DFT results

gas-phase ion-pair formation e⁻ + SnH2(CF3) → SnH2⁺ (as loosely held pieces) + CF3⁻ + e⁻ / B2GP-PLYP-D3(BJ)//ωB97X-D3(BJ) (remark: not checked against measurements) / minimum energy thermochemically required for the reaction at 0 K: 7.56 eV
amorphous indium gallium zinc oxide with an atomic ratio of In:Ga:Zn = 3:1:1, Zn atom (bonded to 4 O at 1.93 to 2.06 Å), no defects, quench #2 / LAK on r2SCAN geometries (remark: such values missed their lab check; a learned potential made the glass) / ⁶⁷Zn NMR quadrupolar coupling parameter C_Q: 22.4 MHz
SiHCl2 adsorbate on a tetragonal MoSi2(112) slab with Si termination and a pre-existing Si adlayer of 16.9 atoms/nm², surface cell area 1.24 nm² / optB88-vdW//rev-vdW-DF2 (remark: the same calculation in rev-vdW-DF2 missed its lab check on clean surfaces; the surface itself rearranges; the layer rearranges into a lower form than its reference; an adsorbed state may be short-lived; the layer has a lower arrangement that the search missed) / change in adsorbate binding energy from the clean surface (positive = weakened, negative = strengthened): 0.02 eV
TaF2 adsorbed on (10-11)-oriented ε-TaN terminated by nitrogen atoms / rev-vdW-DF2 (remark: this method missed its lab check) / ΔEf (vs. Ta(s), HF(g), H2(g)): -3.65 eV
aqueous half-reaction [MoO2F3(H2O)]⁻ + H⁺ + e⁻ ⇌ [MoOF3(OH)(H2O)]⁻ / PBE0-D3(BJ)/SMD//B3LYP-D4 with no outer waters (remark: the same calculation in ωB97M-V/SMD missed its lab check; the method's mean absolute error on like measurements is 0.38 V) / E° vs SHE: 0.21 V
H interstitial near the SiO2/4H-SiC(1-100) interface, within amorphous SiO2, 2.3 Å off interface 1, attached to 1 O in charge state q = +1, to 1 O in charge state q = -1 / HSE06 (remark: one site in one model; the H stays a proton, with its electrons on the stack's own atoms) / net spin polarization N↑ − N↓ in charge state 0: 1 Bohr magnetons / nearest-neighbor distance of the H atom, to O, charge state 0: 0.964 angstrom / q_IAO(H), charge state 0: 0.40 e / Hirshfeld spin on the main spin-bearing atom, C, q = 0: 0.57 Bohr magnetons
beta-Ga2O3 in C2/m, monoclinic, F–H defect pair (F_O–H_i), charge 0, at a 3-fold site of O, C1 symmetry, local vibrational mode: the highest of 3, mainly a stretch of Ga-H / r2SCAN / fraction of the mode's kinetic energy localized on the defect's H atom: 0.98
the gas-phase dissociative electron attachment e⁻ + Ta(SiH3)F4 → Ta(SiH3)F3⁻ + F / ωB97M-V//ωB97X-D3(BJ) (remark: not checked against measurements) / minimum energy thermochemically required for the reaction at 0 K: 4.45 eV
amorphous indium gallium zinc oxide with an atomic ratio of In:Ga:Zn = 2:1:1, Zn atom (bonded to 5 O; 3.20 Å from the defect) at interstitial H (charge -1; as H on metal; nearest metals Zn at 1.7 Å, Zn at 1.7 Å, In at 2.5 Å, Ga at 3.0 Å and Zn at 3.2 Å) / HSE06 on r2SCAN geometries (remark: such values missed their lab check; a learned potential made the glass; usually not the lowest form at this charge) / ⁶⁷Zn NMR quadrupolar coupling parameter C_Q: -24.4 MHz
amorphous Ga-Zn oxide (Ga:Zn = 1:2), Zn atom (bonded to 4 O; 2.82 Å from the defect) at interstitial H (charge -1; as a hydroxyl; nearest metals Zn at 2.5 Å, Zn at 2.7 Å, Zn at 2.8 Å, Ga at 2.9 Å and Ga at 3.0 Å) / r2SCAN (remark: not checked against measurements; a learned potential made the glass; it may ionize in a larger cell; metals trap two of the electrons, and in HSE06 such forms are almost never as stable as charge +1; without the cell's charged background, about 0.2 eV higher per unit of positive charge; with the core hole its sign may differ) / Zn 1s BE shift (initial state only) vs. mean Zn BE of the defect-free film: -0.05 eV / ΔEB(Zn 1s, initial state) with respect to the same site in the defect-free cell: -0.12 eV
amorphous indium gallium zinc oxide with an atomic ratio of In:Ga:Zn = 3:1:2, Zn atom (bonded to 4 O; 3.59 Å from the defect) at an O vacancy holding two H (charge 0; as two H on metals; the missing O was bonded to 4 In; nearest metals In at 1.9 Å, In at 2.2 Å, In at 2.4 Å, In at 2.4 Å and Ga at 3.4 Å) / HSE06 on r2SCAN geometries (remark: such values missed their lab check; a learned potential made the glass) / ⁶⁷Zn NMR quadrupolar coupling parameter C_Q: -27.7 MHz
a regular Si-N bond near the interface of Si3N4 on the polar faces of GaN, 1.1 Å into the amorphous Si3N4 from interface 2, the N face, (000-1), of GaN against Si3N4, total charge 0, reaction: Si-N + H2 → Si-H + H-N / r2SCAN+rVV10 (remark: one path at one site in one model; the bonds that change differ from those named; not checked against measurements) / barrier for the forward reaction: 2.42 eV / reverse barrier: 2.22 eV / total-energy change from initial to final state: 0.19 eV
Ge(OEt)4 adsorbed on bare Cu(111), coverage 0.67 per nm², intact / rev-vdW-DF2 (remark: at best metastable, as a reacted form is lower in r2SCAN+rVV10) / shortest bond from adsorbate O to surface Cu: 2.29 angstrom
clean InN (10-10), reaction GaCH3(g) → GaCH3* (adsorption of a growth species), 1.61 nm² surface cell / r2SCAN+rVV10 (remark: not checked against measurements) / adsorbate binding energy Eb (negative if bound): -3.03 eV
low-density amorphous InGaZnO4 (5.53 g/cm³), O atom (bonded to 2 In, 1 Ga and 1 Zn; to 1 In, 1 Ga and 1 Zn without the defect; 2.89 Å from the defect) at interstitial H (charge -1; as H on metal; nearest metals Zn at 1.6 Å, Zn at 1.7 Å, Zn at 2.5 Å, Zn at 2.9 Å and Zn at 3.1 Å) / LAK on r2SCAN geometries (remark: such values missed their lab check; a learned potential made the glass; usually not the lowest form at this charge; includes a lasting rearrangement of the glass) / ¹⁷O QCC (C_Q): 2.47 MHz
β-Si3N4(0001) with 6.0 × 10^14 cm⁻² NH2 and 6.0 × 10^14 cm⁻² NH, etch step (*N)2(*NH)Si(NH2) + HF(g) + HF(g) → (*N)2(*NH)SiF + HF(g) + NH3(g) (HF replacing NH2, with a second HF as the proton's relay), 1.50 nm² surface cell / ωB97M-V//r2SCAN+rVV10 (remark: not checked against measurements) / ΔE_rxn (separated reactants → separated products): -0.99 eV / final-state energy before desorption, relative to the separated reactants: -1.74 eV / E_des of both gaseous products: 0.76 eV